When WHfS3Se (space group P3m1) is calculated with DFT-r2SCAN (remark: doubtful: it includes the strain energy of another functional's geometry), the E_f is -1.08 eV atom⁻¹.
We ran DFT-r2SCAN on ordered Hf0.25Zr0.75O2 (space group #8) (remark: doubtful: it includes the strain energy of another functional's geometry) and found that its E_f is -3.74 eV atom⁻¹.